Computed values

| Formula | Symmetry | System | Theory | D(E) averaged from about 0.2 eV below to about 0.2 eV above EF [states/eV per atom] |
|---|---|---|---|---|
| CSi7 (11-20) | R3m, no. 160 | 5.5 Å thick | DFT-PBEsol | 0.233 |